DFT results

titanium monosilicide (space group #62), bound B–vacancy pair, with the vacancy on the Si site,, B adjacent to 2 Si and 7 Ti, including the cost of creating the vacancy, alpha-rhombohedral boron as B source, elemental reservoir for the removed Si by r2SCAN meta-GGA (remark: not checked against measurements) -> solution energy without ZPE correction 0.53 eV
a-InGaZnO4 at a low density of 5.24 g/cm³, H that isn't a hydroxyl's at interstitial H (charge 0; with a neutral H atom or a hole on O) by r2SCAN meta-GGA (remark: a learned potential made the glass; such forms are almost never the stable ones; some sites ionize in HSE06) -> average isotropic ¹H hyperfine coupling constant over 7 sites 953 MHz, isotropic part of the hydrogen-1 hyperfine tensor (lowest of 7 sites) 713 MHz, highest ¹H isotropic hyperfine coupling A_iso among 7 sites 1225 MHz, ¹H isotropic HFCC std. dev. (1σ, 7 sites) 198 MHz
SiF4 adsorbed on fluorinated monoclinic ZrO2(-111), with 18.0 F per nm², coverage 0.75 per nm², intact by RPBE-D3//r2SCAN+rVV10 (remark: not checked against measurements; the surface is metastable, as it has a lower form) -> binding energy to the surface (negative if bound) -0.14 eV
bare Ru(0001) surface, reaction MoCl5 → MoCl4* + Cl* at a full inhibitor layer of butanal (bound by butanal → C4H7O* + ½ H2; 3.8 per nm²), less one molecule per cell,, 1.57 nm² periodic slab model by r2SCAN+rVV10 (remark: not checked against measurements; the inhibitors move aside, over an unknown barrier) -> reaction energy to the adsorbed products, relative to the separated reactants -4.31 eV
monoclinic P21/c ZrO2 with 9.38% cation-site Pb doping and 4.69% of O sites vacant for charge compensation, 0 GPa, Zr29Pb3O61 quasirandom supercell, single configuration by DFT (PBEsol) -> average low-frequency dielectric constant at constant strain 22.7, smallest principal component of the clamped static dielectric tensor 19.3, intermediate principal component of the static permittivity tensor (clamped) 24.3, maximum principal value of the clamped static dielectric tensor (constant strain) 24.7
ordered Hf0.5Zr0.5O2 (space group #7), Fe atom occupying a Hf lattice site, polar orthorhombic phase, Hf and Zr in alternate (001) planes, charge +2, spin 2, about C1 symmetry, nucleus: O with 1 Fe at 1.85 Å, 2 Zr at 2.19 to 2.65 Å and 1 Hf at 2.35 Å, 1.85 Å from the atom with the most spin by HSE06 hybrid DFT (remark: a lower, rearranged state exists; the ground state is unsure) -> spin-up minus spin-down p occupation in the atom's PAW sphere -0.009 electrons
H-passivated Si(001)-2×1, except at the reaction site, with a single Ge atom in the closest non-bonded top-layer site of the same type, reaction SiH2Cl2(g) → SiH2Cl* + Cl* (dissociative adsorption) at the two atoms of one dimer (bare Si and bare Si), 2.36 nm² simulation cell by transition-state theory on r2SCAN+rVV10 (remark: this method missed its lab check on barriers) -> log10(rate/s⁻¹) per free site from the gas at 1 Torr, 400 °C 3.2, log10(rate/s⁻¹) per free site from the gas at 1 Torr, 600 °C 2.8, log10(rate/s⁻¹) per free site from the gas at 1 Torr, 800 °C 2.6, log10(rate/s⁻¹) per free site from the gas at 1 Torr, 1000 °C 2.5, lg(k/s⁻¹), adsorbed state → TS, at 400 °C 11.5, lg(k/s⁻¹), adsorbed state → TS, at 600 °C 11.6
tetragonal (P42/nmc) HfO2 doped with 6.25 at.% Ti (cation basis), Hf30Ti2O64 SQS supercell, one configuration, matched to the polar phase's (111) plane at 0% biaxial strain, own lowest-energy orientation by DFT (PBEsol) (remark: the same calculation in r2SCAN+rVV10 missed its lab check) -> relative energy with respect to the ferroelectric Pca2_1 film 52.5 meV per formula unit
Lu5Au2Te2 (space group Cmce), r2SCAN structure, axes b < c < a by LAK + Boltzmann transport with a constant mean free path (remark: the same calculation in r2SCAN missed its lab check; without dispersion, so weakly bound layers or chains may lie too far apart; so anisotropic that a polycrystal's value can lie far from the mean) -> 1/(e·abs(mean RH)) at 295 K 1.04 ×10²² cm⁻³, carrier Hall mobility normalised to a mean free path of 1 nm at 295 K 1.64 cm²/Vs
aqueous [Y(OH)3(H2O)4], capped octahedral, singlet by ωB97M-V/SMD//B3LYP-D4 with no outer waters -> q_IAO(Y) 1.37 e, average H2O ligand charge (IAO) 0.12 e, average OH ligand charge (IAO) -0.62 e, net atomic charge of the most positive H from IAO population analysis 0.427 e
amorphous In-Ga-Zn oxide (In:Ga:Zn = 1:1:2), Zn atom (neighbours O at 1.94, 1.97, 1.99 and 2.08 Å; nearest metal Ga at 2.77 Å; 3.69 Å from the defect) at an O vacancy (charge +1; the missing O was bonded to 2 In and 1 Ga; nearest metals Ga at 1.8 Å, In at 2.2 Å, In at 2.2 Å, Ga at 3.3 Å and Ga at 3.5 Å) by HSE06 on r2SCAN geometries (remark: not checked against measurements; a learned potential made the glass; it may ionize in a larger cell; the isotropic part lacks core polarization; this form is never the stable one in HSE06) -> isotropic HFCC of ⁶⁷Zn 21.7 MHz, smallest-magnitude principal value of the ⁶⁷Zn hyperfine tensor 21.1 MHz, intermediate-magnitude principal component of the zinc-67 hyperfine interaction 21.6 MHz, ⁶⁷Zn hyperfine coupling Azz (largest-magnitude principal value) 22.3 MHz
O at the Σ5 (310)/[001] symmetric tilt GB in body-centred cubic Mo, Γ = 1/0.78 atoms/nm² by RPBE (remark: only its sign in r2SCAN was checked against measurements) -> ΔW_sep per solute atom (Rice-Wang), solute at the most stable site of either fracture surface, negative for embrittlement -2.31 eV
germanium (space group #227), lattice Ge atom given an initial recoil energy, PKA coordinated by 4 Ge, 144-atom supercell, 0 K, recoil direction [-1 -0.48 0.9], 16° from the direction to a bonded neighbor, impact parameter 0.7 Å with the Ge atom 2.4 Å ahead, single trajectory, PKA energy 13.1 eV by r2SCAN molecular dynamics -> E_kin of the PKA at 668.45 fs 0.16 eV
gas-phase reaction SiH3(NHtBu) → SiH3(NH2) + Me2C=CH2 by ωB97M-V//PBE0-D3(BJ) (remark: not checked against measurements) -> ΔH^‡(298 K), single step 295.9 kJ/mol, Gibbs activation energy of the one-step reaction at 298 K and 1 bar 293 kJ/mol, Gibbs activation energy of the one-step reaction at 500 K and 1 bar 290 kJ/mol, Gibbs activation energy of the one-step reaction at 700 K and 1 bar 288 kJ/mol
an O vacancy near the interface of monoclinic HfO2(001) on amorphous SiO2, 0.7 Å into the monoclinic HfO2 from interface 1 by r2SCAN meta-GGA (remark: one site in one model; the same calculation in HSE06 missed its lab check) -> E(+2/+1) − Ev, m-HfO2 3.13 eV, E(+1/0) − Ev, m-HfO2 3.80 eV
the reaction cyclo[CCCHCHCH]* → CHCHCHCC* on Ni/Si-terminated NiSi(111) by harmonic transition-state theory on rev-vdW-DF2 (remark: this method missed its lab check on barriers; the surface itself rearranges) -> log₁₀ of the forward rate constant kf (s⁻¹) at 200 °C -9.4, log₁₀ of the forward rate constant kf (s⁻¹) at 300 °C -5.5, log₁₀ of the forward rate constant kf (s⁻¹) at 400 °C -2.7, decadic logarithm of the backward rate coefficient in s⁻¹ at 300 °C 0.6